First-principles data

Sr2Zn3O5 [Immm, No. 71]; r2SCAN meta-GGA; volume 13 Å³ per atom
Si9O17 [P31]; r2SCAN meta-GGA; density-of-states mass of the electrons 6.10 mₑ; density-of-states mass of the holes 3.85 mₑ; electrons' least distance to the next band, among the states near their edge 0.00 eV; electron mass in the lightest direction 0.95 mₑ; distance from the electrons' edge to the other spin's 0.00 eV; electrons' distance to the next band at their edge 0.07 eV